Simulation summary

compound & space group & system & theory & remark & result \\
\hline
(100) NiTiSrAs$_{2}$ surface & I$\bar{4}$m2, tetragonal & 5.9 Å thick & GGA-PBEsol & doubtful & spin polarisation near the Fermi level 7.57 % \\
Mo4GaS8 & F-43m & - & BLYP & - & spin polarisation near the Fermi level -8.81 %; largest spin moment on one atom 0.164 μB \\
Zn$_{2}$Pd$_{3}$Pt$_{2}$ & - & (100)-oriented slab, film thickness ~13 Å, plane indexed on the ordered lattice, Ni replacing the outermost Pd atoms & vdW-DF-cx & - & spin polarisation near the Fermi level -34.06 %; largest spin moment on one atom 0.654 μB \\
(100) Pt$_{3}$Co surface & I4/mmm, tetragonal & 5.7 Å thick & BEEF-vdW & doubtful & spin polarisation near the Fermi level -45.17 % \\
(110) HgEu surface & Pm$\bar{3}$m, cubic & 5.4 Å thick & HSE & - & spin polarisation near the Fermi level 9.15 %; largest spin moment on one atom 7.041 μB \\
Ti$_{2}$OF$_{5}$ & Imm2, orthorhombic & - & HSE & doubtful: the cell's symmetry or starting geometry may have kept it from a lower structure & spin polarisation near the Fermi level 99.99 % \\
Cd7ZnO8 & P4/mmm & Cu substituting for Cd (site 3 of 4), 1 in 14 & GGA-PBEsol & - & spin polarisation near the Fermi level -36.52 % \\
Pd2NiAu & P4/mmm & Zn substituting for Au, 1 in 8 & GGA-PBEsol & doubtful: the average over energy may be far from the value at the Fermi level itself, and can even change the other way & spin polarisation near the Fermi level -47.79 % \\
Fe6PtPdNi2 & P4mm & (110) surface, 5.6 Å film & AM05 & doubtful & spin polarisation near the Fermi level -66.77 % \\
(100) Au$_{2}$EuGe$_{2}$ surface & I4/mmm, tetragonal & 6.6 Å thick & GGA-PBEsol & - & spin polarisation near the Fermi level 57.80 %; largest spin moment on one atom 6.871 μB \\
Nb2WVS8 & Pmm2 & neutral V-on-Nb antisite (site 2 of 2), 24-atom cell & HLE17 & - & spin polarisation near the Fermi level -45.68 %; largest spin moment on one atom 1.877 μB \\
RuI$_{3}$ (ruthenium(III) iodide) & P6$_{3}$/mcm, hexagonal & Co$_\text{Ru}$, sublattice concentration 1/6 & r2SCAN+rVV10 & doubtful & spin polarisation near the Fermi level -16.91 %; net spin moment of the cell 0.989 μB; largest spin moment on one atom 0.728 μB \\